Simulation summary

| Compound | Space group | Method | Density of electronic states g(E) within roughly 0.2 eV on either side of the Fermi level [states/eV per atom] |
|---|---|---|---|
| rhombohedral SnCd4S4Se | #160 | DFT-LDA | 0.107 |